Calculated properties

Formula; Space group; Case; Functional; Remark; Result
L12 ScPt3; Pm-3m; -; LDA; -; "density of electronic states g(E) within roughly 0.2 eV on either side of the Fermi level 0.717 states/eV per atom; Fermi-surface average of v_F 3.815 10⁵ m/s"
IrMn; P4/mmm; +3% uniaxial strain along [110]; PBE; -; "density of electronic states g(E) within roughly 0.2 eV on either side of the Fermi level 0.933 states/eV per atom; Fermi-surface average of v_F 5.090 10⁵ m/s; spin polarization near the Fermi level 17.54 %"
BAlPSb; Pmm2; -; r2SCAN; -; "density of electronic states g(E) within roughly 0.2 eV on either side of the Fermi level 0.272 states/eV per atom; Fermi-surface average of v_F 6.026 10⁵ m/s"
silver gallium oxide; R3m; -; LDA; doubtful; density of electronic states g(E) within roughly 0.2 eV on either side of the Fermi level 0.195 states/eV per atom
PdAu2In3; R3m; 4 GPa; PBEsol; -; density of electronic states g(E) within roughly 0.2 eV on either side of the Fermi level 0.383 states/eV per atom
LuMg3; Pm-3m; -; PBEsol; -; "density of electronic states g(E) within roughly 0.2 eV on either side of the Fermi level 0.780 states/eV per atom; Fermi-surface average of v_F 5.193 10⁵ m/s; arithmetic mean of the Voigt and Reuss shear moduli 15.77 GPa; modulus of elasticity (Hill average) 42.13 GPa; C11 45.99 GPa; C12 41.22 GPa"
CaLa2HfZn4; R-3m; +2% uniaxial strain parallel to [0001]; LDA; -; density of electronic states g(E) within roughly 0.2 eV on either side of the Fermi level 0.968 states/eV per atom
Fe2CoNi; Cm; 10 GPa; PBE; -; "density of electronic states g(E) within roughly 0.2 eV on either side of the Fermi level 0.916 states/eV per atom; Fermi-surface average of v_F 2.608 10⁵ m/s; spin polarization near the Fermi level -52.05 %; largest on-site spin moment 2.512 μB"